Simulation summary

## amorphous InGaZnO4 cooled from the melt at 270 K/ps, In atom (neighbours O at 2.04, 2.12, 2.22, 2.28 and 2.48 Å; nearest metal Ga at 2.99 Å; 2.04 Å from the defect) with the most spin in its sphere at an O vacancy (charge +1; the missing O was bonded to 2 In and 2 Zn; nearest metals Zn at 1.8 Å, In at 2.0 Å, Zn at 2.1 Å, In at 2.4 Å and Ga at 3.4 Å)
HSE06 on r2SCAN geometries results
remark: not checked against measurements; a learned potential made the glass; it may ionize in a larger cell; this method's Ga and In couplings were 30 to 70% too small in two measured radicals; the isotropic part lacks core polarization; this form is never the stable one in HSE06
a_iso(¹¹⁵In): 2551 MHz
smallest-magnitude principal value of the ¹¹⁵In hyperfine tensor: 2495 MHz
¹¹⁵In HFCC (intermediate-magnitude principal component): 2500 MHz
principal value of A(¹¹⁵In) with the largest magnitude: 2658 MHz

## otherwise unpassivated Ge(001)-(2×1) with Si in the topmost layer, reaction H* + H* → H2(g) (recombinative desorption) at the two atoms of one dimer (Si-H and Si-H), 2.56 nm² surface cell
r2SCAN+rVV10 results
ZPE contribution to the activation energy: -0.11 eV
ZPE contribution to the reaction energy, taken to the separated products: -0.16 eV

## diamond cubic silicon (Fd-3m), C in an interstitial position neighboring substitutional B, charge 0, spin 1/2, about C2v symmetry, nucleus: Si with 4 Si at 2.34 to 2.36 Å, 3.37 Å from the atom with the most spin, mean of 4 alike
HSE06 results
remark: the isotropic part lacks core polarization
²⁹Si HFC Axx (principal value of smallest magnitude): -27.1 MHz
median-magnitude eigenvalue of A(²⁹Si): -27.9 MHz
largest-magnitude principal component of A(²⁹Si): -36.5 MHz

## gas-phase reaction VCl4 + HF → VFCl3 + HCl
PBE0-D3(BJ) results
remark: not checked against measurements; the barrier from the reactants' complex may be much higher
enthalpy of activation at 298 K (one step, relative to separated reactants): 39.6 kJ/mol
entropy of activation at 298 K and 1 bar (elementary step, from separated reactants): -137 J/(mol K)

## gas-phase ion-pair formation e⁻ + In(O)Me → InO⁻ + CH3⁺ + e⁻
CCSD(T)//ωB97X-D3(BJ) results
remark: not checked against measurements
minimum energy thermochemically required for the reaction at 0 K: 9.75 eV

## scandium trialuminide (Al3Sc) (Pm-3m), freestanding 0.47 nm thick membrane with (111) surface orientation, made, 2 ML, T = 300 K, I ∥ [10-1]
r²SCAN results
remark: not checked against measurements
Sharvin conductance per width GSh/W at a Fermi-level offset of -0.2 eV: 6.00 G₀/nm
Sharvin conductance per width GSh/W at a Fermi-level offset of -0.1 eV: 5.48 G₀/nm
Sharvin conductance per width GSh/W at a Fermi-level offset of +0.1 eV: 4.95 G₀/nm
Sharvin conductance per width GSh/W at a Fermi-level offset of +0.2 eV: 4.47 G₀/nm

## P_Al substitutional defect at the coincidence interface between Al3Sc(111) and O-terminated SiO2(0001) (α-quartz), A = 0.87 nm² per solute, coincidence lattice of 3:4 surface meshes, azimuthal rotation 30°, SiO2 strained by 1.7% and 1.7%
r²SCAN results
remark: this method missed its lab check; an idealized interface, with no sites tried inside the SiO2; the partner has distorted; a lower structure may exist; the conductor would break within itself first; the fracture surfaces are metastable; the bare oxygen-rich face may have a lower form
Rice-Wang change in work of separation per solute atom, solute on the Al3Sc fracture surface (negative if embrittling): 0.46 eV
change in ideal work of separation per unit area on solute segregation, solute remaining on the Al3Sc surface: 0.08 J m-2

## a-GaZnO (Ga:Zn = 2:1), O atom (neighbours Ga at 1.85 Å (which has 4 O), Ga at 1.87 Å (3 O), Zn at 2.17 Å (6 O); 2.92 Å from the defect) at an O vacancy (charge 0; the missing O was bonded to 2 Ga and 1 Zn; nearest metals Ga at 1.5 Å, Ga at 1.7 Å, Zn at 2.2 Å, Ga at 3.2 Å and Ga at 3.3 Å)
LAK on r2SCAN geometries results
remark: such values missed their lab check; a learned potential made the glass
¹⁷O QCC (C_Q): -3.54 MHz
ηQ: 0.64

## pair of neutral Sr and Os atoms in vacuum, lowest-energy electronic solution found, head-on encounter, energy as ECM
scalar-relativistic LDA results
remark: not checked against measurements; lacks spin-orbit coupling, which matters here
turning-point distance for a collision energy of 1 eV: 1.815 angstrom
turning-point distance for a collision energy of 3 eV: 1.736 angstrom
turning-point distance for a collision energy of 10 eV: 1.584 angstrom
turning-point distance for a collision energy of 30 eV: 1.401 angstrom
turning-point distance for a collision energy of 100 eV: 1.164 angstrom

## B2 nickel monoaluminide, Cu substitutional on Ni
r²SCAN results
remark: not checked against measurements
diagonal component of the isotropic elastic dipole tensor, P11 = P22 = P33 (positive for lattice expansion): 2.2 eV

## a-SiO2 with 4.1 surface OH sites per nm², band of the rock of CH3 bonded to N (mixed with the antisymmetric Si-O stretch of O bonded to two Si; the 3rd highest in wavenumber of 6 such; 6 modes per cell) at the reacting site after the step O-H* + SiMe2(NMe2)2 → O-SiMe(NMe2)2* + CH4, cell area 1.5 nm²
r2SCAN+rVV10 results
remark: one small patch, and a learned potential made the glass; the product may have lower forms
share of the assigned vibration in the band: 75 %

## a-InZnO (In:Zn = 1:3), Zn atom (neighbours O at 2.00, 2.04, 2.09, 2.11 and 2.37 Å; H at 1.74 Å; nearest metal Zn at 2.78 Å; 1.74 Å from the defect) at interstitial H (charge 0; as H on metal; nearest metals Zn at 1.7 Å, Zn at 1.8 Å, Zn at 2.8 Å, Zn at 2.9 Å and In at 2.9 Å)
HSE06 on r2SCAN geometries results
remark: a learned potential made the glass; the structure isn't a minimum in HSE06; this form is never the stable one in HSE06
s-orbital spin population in the atom's PAW sphere: -0.010 electrons
p-projected spin density integrated over the atomic PAW sphere: 0.009 electrons
d-orbital spin population in the atom's PAW sphere: 0.059 electrons

## IrAl (CsCl prototype), Σ3 (111)[1-10] symmetric tilt grain boundary, S on Ir site, areal solute density 1/0.62 nm⁻²
r²SCAN results
remark: not checked against measurements; the solute relaxes over 1 Å off that site
impurity segregation energy at the most favourable site with respect to a substitutional lattice site in bulk IrAl (negative = exothermic): -2.57 eV

## Cu (Fm-3m), adsorbed atomic O on the (111) surface, unreconstructed, with the A step (close-packed, with a square microfacet), on the vicinal (557) surface with terraces 12.4 Å wide, one O per 7.6 Å of step, with O at the step, in an fcc hollow, bonded to 1 Cu of the step's edge and 2 Cu of the terrace
PBEsol results
height relative to the unrelaxed step edge: 1.10 angstrom
signed horizontal distance from the ideal, unrelaxed step edge (downhill positive): -1.39 angstrom
d_min(O-Cu): 1.87 angstrom

## O_i in a-Ga-Zn-O (Ga:Zn = 1:2), site giving a peroxo group in the 0 state, bound through one O to two Zn at 1.92 and 2.08 Å and through the other to Ga at 1.88 Å and Zn at 2.03 Å
DD-PBE0 results
remark: a learned potential made the glass; not checked against measurements, and a related check on crystals missed; a single hole may be bound too weakly; one site in one model
acceptor level (0/−) below Ec: 1.65 eV
acceptor level (0/−) above Ev: 2.12 eV

## gas-phase dissociation SiMe2(OSiH3) → SiMe(OSiH3) + CH3
r2SCAN-D4//ωB97X-D3(BJ) results
remark: not checked against measurements
BDE at 0 K: 2.43 eV

## pair of neutral He and Ru atoms in vacuum, lowest state found, referenced to the free atoms
scalar-relativistic PBE0 results
remark: not checked against measurements
E_int at R = 0.3 Å: 788.7 eV
E_int at R = 0.35 Å: 554.1 eV
E_int at R = 0.4 Å: 394.0 eV
E_int at R = 0.45 Å: 283.6 eV
E_int at R = 0.5 Å: 207.1 eV
E_int at R = 0.6 Å: 115.3 eV

## gas-phase ion-pair dissociation e⁻ + CHClBr2 → CHBr2⁺ + Cl⁻ + e⁻
PBE0-D3(BJ)//ωB97X-D3(BJ) results
remark: not checked against measurements
minimum energy thermochemically required for the reaction at 0 K: 7.71 eV

## reaction Ti(CH3CH(CH3)O)4* + H* → Ti(CH3CH(CH3)O)3* + CH3CH(CH3)OH* on Si-terminated C49-TiSi2(021) (axes a < c < b)
optB88-vdW//rev-vdW-DF2 results
remark: the same calculation in rev-vdW-DF2 missed its lab check; the saddle is only one stage's, and another may be higher; a lower path, on which other bonds change too, may exist; DFT didn't follow the whole path
activation energy relative to the separately adsorbed reactants: 2.14 eV

## the reaction N2H4* → 2 NH2* on Mo(110) precovered with 8.9 Cl per nm², 1.12 nm² cell
harmonic transition-state theory on RPBE//rev-vdW-DF2 results
remark: the layer rearranges into a higher form than its reference, and a lower one may exist; the reactant is unbound in this method, so this means little
lg(k_fwd/s⁻¹) at 200 °C: 5.8
lg(k_fwd/s⁻¹) at 300 °C: 7.2
lg(k_fwd/s⁻¹) at 400 °C: 8.2

## gas-phase dissociative ionization e⁻ + SnCl(OMe) → SnCl + OCH3⁺ (rearranged) + 2 e⁻
PBE0-D3(BJ)//ωB97X-D3(BJ) results
remark: not checked against measurements
minimum energy thermochemically required for the reaction at 0 K: 10.64 eV

## GaN(0001), with OH on three in four of the top Ga atoms and H2O on the rest, after adsorbing 7.6 HCl per nm², 1.05 nm² cell
r2SCAN+rVV10 results
remark: a rebuilt layer, which a real surface needn't reach; the polar slab has an unscreened field; the starting surface has a lower form
average Bader charge, before surface modification, on surface O atoms that receive 1 added H: -1.26 e
mean QTAIM (Bader) atomic charge of surface O in the modified surface, 1 added H attached: -1.28 e

## inverse spinel zinc orthostannate (P4122), Pb substitutional on Sn
DD-RSH-CAM results
remark: this charge state isn't settled
closest lead–oxygen distance, charge state +2: 2.07 angstrom
Pb off-site displacement, q = +2: 0.30 angstrom
closest lead–oxygen distance, charge state +1: 2.08 angstrom
Pb off-site displacement, q = +1: 0.04 angstrom
closest lead–oxygen distance, charge state 0: 2.09 angstrom
Pb off-site displacement, q = 0: 0.04 angstrom

## amorphous In-Ga-Zn oxide (In:Ga:Zn = 2:1:2), O atom (bonded to 1 In and 2 Ga; 2.93 Å from the defect) at an O vacancy holding two H (charge +2; as one H on metal and a hydroxyl; the missing O was bonded to 2 In and 2 Zn; nearest metals In at 2.2 Å, In at 2.6 Å, Zn at 2.7 Å, Zn at 3.0 Å and In at 3.8 Å)
LAK on r2SCAN geometries results
remark: such values missed their lab check; a learned potential made the glass; the structure isn't a minimum in HSE06
¹⁷O QCC (C_Q): 2.89 MHz

## hexagonal La2O3(0001) hydroxylated to 10.0 OH groups/nm², N atom (in C9H17N2Zr; bonded to 2 C and Zr; accepting an H bond from O; one of 2 alike) of the adsorbed product of the step O-H* + ZrCp(NMe2)3 → O-Zr(C5H5)(NMe2)2* + HNMe2, at a coverage of 0.83/nm²
r2SCAN on r2SCAN+rVV10 geometries results
remark: one of several forms of this termination; the surface is metastable, as it has a lower form; the product may have lower forms; a little less sure, as it converged slowly
Bader charge on N in the core-hole state, including the charge of the hole: -1.20 e
adsorbate Bader electron gain in the core-hole state (overstates charge transfer): 0.17

## clean Ru(0001) surface, Hf atom (bonded to 4 F, and to Ru of the surface) of intact adsorbed HfF4, at a coverage of 0.99/nm²
r2SCAN ΔSCF on r2SCAN+rVV10 geometries results
remark: not checked against measurements; less sure for a transition metal in a compound
ΔBE(Hf 4f7/2) vs. Hf bonded to 4 F in gas-phase HfF4, after adding the work function Φ of the adsorbate-free surface: -4.37 eV
initial-state Hf 4f7/2 binding energy shift (vs. Hf bound to 4 F in gaseous HfF4, work function of the adsorbate-free surface added): -0.58 eV
Hf 4f7/2 binding-energy shift due to final-state effects, relative to hafnium bonded to 4 fluorine atoms in gaseous HfF4, after adding the work function of the surface without adsorbates: -3.79 eV

## interstitial H in amorphous In-W oxide (In:W = 14:1), charge -1, with H bonded to In at 1.89 Å, In at 2.17 Å, and 2.46 Å from the nearest O
r²SCAN results
remark: a learned potential made the glass; this method's wavenumbers just missed their lab check
highest hydrogen mode frequency, harmonic: 1301 cm^-1
q_Bader(H): -0.48 e

## wurtzite AlN (P63mc), vacancy of Al, charge -1, spin 1, about Cs symmetry, nucleus: N with 4 Al at 1.88 to 1.90 Å, 2.91 Å from the atom with the most spin, mean of 2 alike
PBEsol on HSE06 geometries results
isotropic ¹⁴N hfcc: 1.18 MHz
b(¹⁴N) in A∥ = a + 2b: 1.17 MHz
¹⁴N quadrupole coupling constant e²qQ/h: -0.07 MHz
∫(ρ↑ − ρ↓) dV over the atom's Voronoi cell: 0.042 electrons

## CaNi2Si2 (I4/mmm)
PBEsol results
remark: not checked against measurements
Fermi surface area (both spin channels included): 32.7 Å⁻²
vF (Fermi-surface average): 5.61 ×10⁵ m/s
density of states at the Fermi level: 0.564 states/(eV atom)

## elementary step SiH2Cl* → SiHCl* + H* on Si-terminated MoSi2(10-11) (hexagonal phase)
RPBE//rev-vdW-DF2 results
remark: not checked against measurements; a pose with a barely broken bond is lower
reaction energy E_rxn, non-interacting separate adsorbates: -0.58 eV

## gaseous ZrF4(NHMe2), name: (dimethylamine)tetrafluorozirconium
ωB97M-V//ωB97X-D3(BJ) results
remark: not checked against measurements; the ion is at best metastable; a dipole-bound anion wouldn't show in this basis
EA (adiabatic): -0.13 eV

## aqueous [Ag(HSO4)(H2O)3], roughly tetrahedral, singlet, ligand bound by 1 sulfuryl O, protonated at sulfuryl O; ligand, in any protonation state: sulfate
B3LYP-D4/C-PCM with 12 explicit outer waters results
mean bond length from Ag to the ligand's sulfuryl O: 2.647 Å
mean Ag–O(aqua) distance: 2.384 angstrom
hydrogen-bond number NHB (donor: solute, acceptor: outer waters): 5
H-bond count with outer waters (solute as acceptor): 4